Simulation summary

rutile phase of TiO2, (001) film at -1% biaxial strain, space group P42/mnm
functional: r2SCAN+rVV10
remark: not checked against measurements
average length of the bonds to titanium: 1.948 angstrom
shortest Ti bond length: 1.946 angstrom
effective CN of Ti atoms: 6
largest deviation of Ti from its ideal lattice site: 0.00 angstrom
largest deviation of O from its ideal lattice site: 0.01 angstrom